We ran HSE06 on double perovskite Ba2CdWO6 in Fm-3m and found that its calculated band gap is 4.57 eV.
We ran r²SCAN on monoclinic Bi<sub>2</sub>Si<sub>4</sub>O<sub>11</sub> in P2/c and found that its calculated band gap is 4.43 eV.